| formula | symmetry | system | theory | remark | result |
|---|---|---|---|---|---|
| Sn3Bi2 | Pn-3m | at 1 GPa | DFT-PBEsol | - | cell parameter a 7.146 Å; D_calc 7.045 g/cm³; average distance from each atom to its closest neighbor 3.094 Å; shortest Bi–neighbor distance in the first coordination shell 3.094 Å; first-shell Bi bond distance (max.) 3.094 Å; relative volume variation -2.443 % |
| InAlN2 | P3m1 | at 6 GPa | PET-OMat-S (machine-learned potential) | - | lowest zone-center optical phonon frequency (negative if imaginary) 143.2 cm⁻¹ |
| Sc4YN5 | I4/m | - | DFT-r2SCAN | - | formation energy from the elements -2.1 eV per atom |
| SnCdO2 | P4/nmm | at p = 1.5 GPa | DFT (LDA) | - | hole effective mass (harmonic mean over directions) 0.840 m_e |
| HfZr2AlN4 | Pmm2 | - | DFT-r2SCAN | - | formation energy from the elements -1.7 eV per atom |
| β-InI3 | - | +3% biaxial strain in (001), no Poisson relaxation | r²SCAN+D3(BJ) | - | elastic strain energy 3.479 meV atom⁻¹; mean in-plane stress (negative in compression) 0.394 GPa |
| Si2CGe | P3m1 | - | DFT-PBE | - | formation energy from the elements 0.3 eV per atom |
| HfZr3O8 | P-42m | - | DFT-PBE | doubtful: it includes the strain energy of another functional's geometry | formation energy from the elements -3.4 eV per atom |
| Ti3SiC4 | P-43m | - | DFT-PBEsol | - | average volume per atom 12 Å^3/atom |
| GaSc5Y2N8 | C222 | - | DFT-r2SCAN | - | electron effective mass 0.28 m_e |
| Al2PAs | P-4m2 | shear strain of +5.4% between the [100] and [001] directions | MS2 | - | elastic strain energy 12.28 meV atom⁻¹; shear stress 3.366 GPa |
| SnGeO2 | P4mm | - | DFT (LDA) | - | formation energy from the elements -1.3 eV per atom |